DFT results

- Sr<sub>2</sub>ZrRuO<sub>6</sub> (strontium zirconium ruthenium oxide) (#123): DFT-PBEsol (remark: not the ground state; doubtful) formation energy -2.61 eV per atom
- Ag<sub>5</sub>NiSn<sub>2</sub> intermetallic (#6): DFT-PBEsol formation energy -0.01 eV per atom